First-principles data

When the barium iron chromium oxide Ba2FeCrO5 (P-6m2) is calculated with r2SCAN+U, the density is 5.37 g/cm³ and the energy above competing phases is -7 meV/atom.

We ran r2SCAN+rVV10 on Hf2VN4 (C2/m) and found that its theoretical least direct gap is 0.28 eV.

We ran r2SCAN+U on V3SiO6 (I4_1/amd) and found that its volume is 10.5 Å³ per atom.

When the erbium lutetium carbide Er2LuC2 (P3m1) is calculated with r2SCAN meta-GGA, the energy of formation is -0.50 eV per atom.

We ran PBEsol+DMFT at 600 K with J = 0.1 eV on the barium niobium molybdenum oxide Ba2NbMoO6 (I4_1/amd) (j: 0.1, double counting: following, bands: pbesol, kelvin: 600) and found that its magnetic ions' share of the states at the poorer edge of the gap by DMFT, taken as 0 if there is no gap or a wide band sets it is 0.00 %.

We ran r2SCAN+U on the iron chromium oxide FeCrO3 (R-3) and found that its volume is 9.9 Å³ per atom.

We ran r2SCAN+rVV10 on ZnGe2P2 (P2) and found that its energy of formation is -0.21 eV per atom.

We ran r2SCAN+rVV10 on AuNbSbTe4 (Cmc21) and found that its density is 7.30 g/cm³, its energy above competing phases is 80 meV/atom, its cohesive energy is 3.57 eV/atom and its states at Fermi level is 0.21 per eV per atom.

When the chromium tungsten oxide Cr3W2O10 (P4_2nm) is calculated with r2SCAN+U, the net moment is 0.00 μB per atom.

When the titanium telluride Ti3Te2 (I4/mmm) is calculated with r2SCAN+rVV10, the theoretical band gap is 0.00 eV.

When the niobium vanadium oxide Nb9VO25 (P4/n) is calculated with r2SCAN+rVV10, the density is 4.52 g/cm³, the energy above competing phases is 4 meV/atom and the cohesive energy is 6.78 eV/atom.

When Hg4PoTe3 (I-42m) is calculated with r2SCAN+rVV10, the energy of formation is -0.12 eV per atom.